Simulation summary

Within r²SCAN+rVV10 shifted to the HSE06 gap, monoclinic C2H4N12 (P21/c) is found to have a real part of the refractive index at 589 nm with the electric field 13° off the a axis of 1.75, a refractive index (589 nm, 19° from c) of 1.99 and a refractive index nb at 589 nm of 2.19.